Calculated properties

[DFT-PBEsol] Cd4SnSe2Te3 (C2): volume per atom = 26 Å3/atom
[DFT-r2SCAN] La8Ge5Bi (I-4), Sn_{Ge} center (site 1 of 2), 1 in every 10 substituted: energy of substitution = 0.2 eV
[DFT-PBEsol] Co7NiSiGe3 (Pm): N(E) within ~0.4 eV of EF = 1.012 states/eV per atom, electron spin polarization in an energy window around EF = -14.28 %, maximum spin magnetic moment on a single atom = 0.487 Bohr magnetons
[DFT (LDA)] La3BiSe2 (10-10) (P-3m1), film 3.8 angstroms in thickness: workfunction = 4.2 eV
[PBEsol+D3(BJ)] ordered Cd0.75Zn0.25S0.5Te0.5 (11-20) (P3m1), film 8.5 angstroms in thickness: electron affinity = 4.0 eV
[DFT-r2SCAN] ZrCuSi (001) (Pnma), film 14.4 angstroms in thickness: average nearest-neighbor distance = 2.511 angstrom, film thickness t from the outermost nuclear positions = 13.52 angstrom, shortest interatomic distance = 2.374 angstrom
[DFT-HSE06] Sc4InAlN6 (Pmm2), Sc_{Al} (q = 0) center, 48-atom supercell, referenced to the pure elements (remark: doubtful: it includes the strain energy of another functional's geometry): E_f = -2.2 eV
[OFR2] Y8GeAs4S3 (R-3m): N(E) within ~0.4 eV of EF = 0.237 states/eV per atom
[BEEF-vdW] FeZnSn2O6 (R3), V_{Fe} (q = 0) center, 40-atom supercell, referenced to the pure elements (remark: doubtful: it includes the strain energy of another functional's geometry): E_f = 0.3 eV
[HISS] Mg2La3Au3Sn (010) (Amm2), film 19.6 angstroms in thickness: calculated electronic band gap = 0.0 eV
[DFT-r2SCAN] Ba2LaRh (101) (P4/nmm), film 12.0 angstroms in thickness: average nearest-neighbor distance = 3.142 angstrom, film thickness t from the outermost nuclear positions = 11.16 angstrom, shortest interatomic distance = 2.506 angstrom
[DFT-PBEsol] BaPdSn3 (I4mm): volume per atom = 26 Å3/atom
[HISS] La2NiTiO6 (11-20) (R-3), film 5.6 angstroms in thickness (remark: not the ground state): ionisation energy = 6.5 eV
[r²SCAN+rVV10] YSc2N3 (P4/nmm): calculated electronic band gap = 0.4 eV
[DFT-PBEsol] Mn2NbGe (Ama2): incompressibility = 231 GPa
[r²SCAN+rVV10] Heusler MnCo2Ge, In_{Ge} center, 1 in every 8 substituted: N(E) within ~0.4 eV of EF = 0.423 states/eV per atom, electron spin polarization in an energy window around EF = 47.64 %, net magnetic moment of the simulation cell (spin only) = 39.43 Bohr magnetons, maximum spin magnetic moment on a single atom = 3.267 Bohr magnetons